DFT results

PBEsol predicts that tetragonal NaAsTe2 in P4/mbm has a cell volume per atom of 26.5 Å³ per atom.
PBE+D3(BJ) gives tetragonal PbSiC2 in I-42d a cell volume per atom of 13.7 Å³ per atom.
LDA predicts that tetragonal YSc2InN4 in I4/mmm has a cell volume per atom of 12.1 Å³ per atom.
Tersoff (force field) gives tetragonal Si5C in I-4m2 (+1% uniaxial strain along [001]) (remark: doubtful: it relaxed to a cell whose proportions differ from the given one's by over 8%) a cell volume per atom of 16.1 Å³ per atom.